Computed values

## Ag2In2GeSe6 (space group Cc), (110) surface
r2SCAN+rVV10 results
remark: may be polar
surface energy: 0.5 J m⁻²